formula & space group & method & result \\
\hline
Pd₁₂FeCr₃ & P4/mmm & DFT (r2SCAN) & maximum integrated spin magnetization within an atomic sphere 3.60 Bohr magnetons \\
Cr3Fe4 & I4/mmm & DFT (r2SCAN) & maximum integrated spin magnetization within an atomic sphere 2.76 Bohr magnetons \\
NpAg₂K₂Se₄ & C2/m & r2SCAN+rVV10 & maximum integrated spin magnetization within an atomic sphere 3.11 Bohr magnetons \\
CeRaCl₄ & C2/c & r2SCAN+U & maximum integrated spin magnetization within an atomic sphere 1.30 Bohr magnetons \\
CrZrP & Pnma & DFT (r2SCAN) & maximum integrated spin magnetization within an atomic sphere 2.60 Bohr magnetons; energy difference E_non-AM − EAM between the most stable non-altermagnetic and altermagnetic orders -223 meV per magnetic atom \\
Mn₂VAs₄ & C2/m & DFT (r2SCAN) & maximum integrated spin magnetization within an atomic sphere 3.11 Bohr magnetons \\
Na2CuPt2O6 & C2/m & r2SCAN+U & maximum integrated spin magnetization within an atomic sphere 0.70 Bohr magnetons \\
RuOF₂ & Pca2₁ & r2SCAN+rVV10 & maximum integrated spin magnetization within an atomic sphere 0.92 Bohr magnetons; mean spin splitting ⟨ΔEs⟩ of the filled bands (topmost 1 eV) 0.008 eV; splitting between spin-up and spin-down bands averaged over the bottom 1 eV of empty states 0.005 eV; energy difference E_non-AM − EAM between the most stable non-altermagnetic and altermagnetic orders -0.1 meV per magnetic atom \\
RhNi₃Li₂O₈ & C2/m & r2SCAN+U & maximum integrated spin magnetization within an atomic sphere 1.54 Bohr magnetons \\
HfCu₂KBr₈ & P1̄ & r2SCAN+U+rVV10 & maximum integrated spin magnetization within an atomic sphere 0.26 Bohr magnetons \\
CrHgKF₆ & P3̄1c & r2SCAN+U & maximum integrated spin magnetization within an atomic sphere 2.41 Bohr magnetons \\
Cu₆Y₂Ba₄O₁₃ & Fmmm & r2SCAN+U & maximum integrated spin magnetization within an atomic sphere 0.59 Bohr magnetons; energy difference E_non-AM − EAM between the most stable non-altermagnetic and altermagnetic orders -3.7 meV per magnetic atom \\